ZnInGaO4 (R3m, No. 160), Sc(In) center by DD-RSH-CAM → distance from the Sc atom to its nearest neighbour, O (charge +2) 2.02 Å, displacement of the Sc atom from the lattice site (charge +2) 0.36 Å, distance from the Sc atom to its nearest neighbour, O (charge 0) 2.13 Å, displacement of the Sc atom from the lattice site (charge 0) 0.01 Å
A-type La2O3, Sc(La) center by HSE → distance from the Sc atom to its nearest neighbour, O (charge -2) 1.98 Å, displacement of the Sc atom from the lattice site (charge -2) 0.47 Å
monoclinic HfO2, Sc(Hf) center by HSE → distance from the Sc atom to its nearest neighbour, O (charge +2) 2.00 Å, displacement of the Sc atom from the lattice site (charge +2) 0.29 Å, distance from the Sc atom to its nearest neighbour, O (charge +1) 2.05 Å, displacement of the Sc atom from the lattice site (charge +1) 0.20 Å, distance from the Sc atom to its nearest neighbour, O (charge -1) 2.05 Å, displacement of the Sc atom from the lattice site (charge -1) 0.03 Å
rutile SnO2 (P42/mnm), Sc on Sn's site by r²SCAN → distance from the Sc atom to its nearest neighbour, O (charge 0) 2.01 Å, displacement of the Sc atom from the lattice site (charge 0) 0.14 Å, distance from the Sc atom to its nearest neighbour, O (charge -1) 2.09 Å, displacement of the Sc atom from the lattice site (charge -1) 0.00 Å